DFT results

| Compound | Symmetry | System | Theory | Result | measured |
|---|---|---|---|---|---|
| USb2O6 | C2/m, monoclinic | - | r²SCAN+rVV10 | per-axis rms displacement of U atoms from equilibrium at 298 K 0.080 angstrom; per-axis rms displacement of Sb atoms from equilibrium at 298 K 0.084 angstrom; per-axis rms displacement of O atoms from equilibrium at 298 K 0.108 angstrom | - |
| Sr2P2S6 | P21/c | at 600 K | r2SCAN | lattice thermal conductivity (κ_l) along [100] 0.86 W/(m·K); b-direction phonon thermal conductivity k_ph 0.90 W/(m·K); LTC along the c-axis 1.0 W/(m·K) | - |
| InCuAg2S4 | I-4, tetragonal | temperature: 300 K | r2SCAN | phonon frequency at 50% of cumulative κ_lat (grain size 100 nm) 34 1/cm; phonon frequency at 90% of cumulative κ_lat (grain size 100 nm) 80 1/cm | - |
| Zr2CN | P4/mmm, tetragonal | - | r2SCAN | per-axis rms displacement of Zr atoms from equilibrium at 298 K 0.053 angstrom; per-axis rms displacement of C atoms from equilibrium at 298 K 0.060 angstrom; per-axis rms displacement of N atoms from equilibrium at 298 K 0.062 angstrom | - |
| half-Heusler RhZrSb | - | - | r2SCAN | phonon cutoff frequency 246 1/cm; ω_LO,max at Γ 246 1/cm; phonon band centre 165 1/cm; T_D derived from the average phonon frequency 317 K; largest phonon DOS gap 0 1/cm; zero-point energy correction 30.7 meV per atom | - |
| Mn3B4 | Immm | - | r2SCAN | compressive thermal stress along a per unit temperature rise in a fixed cell at 300 K 5.1 MPa/K; b-axis thermal pressure coefficient at 300 K 4.9 MPa/K; compressive thermal stress along c per unit temperature rise in a fixed cell at 300 K 4.8 MPa/K | - |
| Ba4GeP | P4/mmm, tetragonal | - | r2SCAN | vibrational free energy at 50 K 14 meV per atom; vibrational free energy at 100 K 5 meV per atom; vibrational free energy at 200 K -29 meV per atom; vibrational free energy at 298 K -75 meV per atom; vibrational free energy at 600 K -260 meV per atom; vibrational free energy at 1000 K -566 meV per atom | - |
| CaInGaO4 | Cmcm | - | r2SCAN | ion-clamped dielectric constant 3.69; ionic permittivity 8.46; optical index n 1.92; birefringence Δn 0.125; sub-bandgap reflectance 0.100; α_el 10.9 Å³ per formula unit | - |
| filled skutterudite Ru4ThP12 | - | CB electrons | HSE06+SOC | maximum S²σ/τ at 300 K 47 ×10¹⁰ W/(m K² s); maximum S²σ/τ at 600 K 73 ×10¹⁰ W/(m K² s); maximum S²σ/τ at 900 K 91 ×10¹⁰ W/(m K² s) | - |
| NiBaAtO6 | C2, monoclinic | temperature: 300 K | r²SCAN+U | intragrain lattice thermal conductivity along a for a grain size of 100 nm 3.8 W/(m·K); intragranular κ_lat along the b axis (grain size 100 nm) 3.3 W/(m·K); κ_L ∥ c (within one 100 nm grain) 2.2 W/(m·K) | - |
| diopside (calcium magnesium disilicate) | - | - | r2SCAN | u_rms(Ca) along a at 298 K 0.100 angstrom; rms displacement of Ca along the b axis at 298 K 0.073 angstrom; rms displacement of Ca along c at 298 K 0.081 angstrom; u_rms(Mg) along a at 298 K 0.073 angstrom; rms displacement of Mg along the b axis at 298 K 0.072 angstrom; rms displacement of Mg along c at 298 K 0.067 angstrom | - |
| BiCa3N | P63/mmc, hexagonal | - | r²SCAN+rVV10 | phonon cutoff frequency 608 1/cm; phonon band centre 213 1/cm; T_D derived from the average phonon frequency 408 K; largest phonon DOS gap 10 1/cm; zero-point energy correction 39.5 meV per atom; c_v at 298 K 0.325 J/g·K | - |
| HgCd(SCN)4 (cadmium tetrathiocyanatomercurate(II)) | I-4, tetragonal | - | r2SCAN | c_v at 298 K 0.483 J/g·K | - |
| tetragonal scheelite BiVO4 | I41/a | - | r2SCAN | ion-clamped dielectric constant 6.46; ionic permittivity 68.2; optical index n 2.54; birefringence Δn 0.202; sub-bandgap reflectance 0.190; α_el 11.7 Å³ per formula unit | BiVO4 (phase not stated): refractive index 2.45 (at 670 nm, mean index) |
| CaIn2O4 (calcium indium oxide) | Pnma, orthorhombic | CB electrons | r²SCAN+SOC | thermopower at 600 K for a doping level of 1e+18 cm⁻³ -422 μV/K; thermopower at 600 K for a doping level of 1e+19 cm⁻³ -230 μV/K; thermopower at 600 K for a doping level of 1e+20 cm⁻³ -79 μV/K | - |
| Si (elemental silicon) | C2/m, monoclinic | temperature: 300 K | r2SCAN | phonon frequency at 50% of cumulative κ_lat (grain size 100 nm) 142 1/cm; phonon frequency at 90% of cumulative κ_lat (grain size 100 nm) 277 1/cm | - |